DFT results

hcp-Ti symmetric tilt GB, GB plane (30-31), tilt axis [1-210] by PBEsol (remark: the same calculation in r2SCAN missed its lab check; may depend on the cell's size) -> specific grain boundary energy 0.586 J/m^2